DFT results

formula  symmetry  system  theory  remark  result
Cd2SnSi2O8  C2/m  neutral O interstitial, 26-atom cell  HSE06  -  calculated widest gap near the Fermi level 2.662 eV; calculated gap between filled and empty levels 2.662 eV
NbGe2  P6422  (0001) surface, 6.8 Å film  r2SCAN  -  surface energy 1.92 J/m²
Mg2SiO4  No. 36  H substitutional on O (HO) (site 1 of 4), on 1 of 24 sublattice sites  SevenNet-l3i5+D3(BJ) (machine-learned potential)  -  substitution energy 6.31 eV
Ba2InGa3Ge4  No. 115  -  TM  -  density of states within about 0.4 eV of the Fermi level 0.347 states/eV per atom
YScTa2Ir4SbP3  No. 6  -  PET-OMAD-S (machine-learned potential)  -  transverse speed of sound in a polycrystal 2.236 km/s; elastic Debye temperature 283.2 K
Sr2NiO4  No. 139  -  HSE06  -  calculated band gap 0.00 eV
YSb4Te7  No. 164  neutral Te vacancy (VTe) (site 1 of 4), 36-atom cell, μ_i = μ_i(pure element)  HSE06+D3(BJ)  doubtful: it includes the strain energy of another functional's geometry  defect formation energy 1.28 eV
MoO2  No. 160  Se substitutional on O (SeO) (site 1 of 2), on 1 of 24 sublattice sites  DD-r²SCANH  -  calculated widest gap near the Fermi level 1.227 eV; calculated gap between filled and empty levels 1.227 eV
Sr2Pd4Zn5  No. 69  neutral Zn vacancy (VZn) (site 3 of 3), 33-atom cell, μ_i = μ_i(pure element)  HSE06  doubtful: it includes the strain energy of another functional's geometry  defect formation energy 1.17 eV
Cs2Cd2OSe2  No. 12  -  r²SCAN+D4  -  mean electron mass 0.25 electron masses
Ag2CuAl2(11-20) surface  No. 160  t_film = 8.6 Å  WC  -  density of states within about 0.2 eV of the Fermi level 0.344 states/eV per atom
In2Ga4AsSb5  P3m1  Sn substituting for Sb (site 3 of 5), 1 in 15  HSE06  doubtful: it includes the strain energy of another functional's geometry  substitution energy 0.83 eV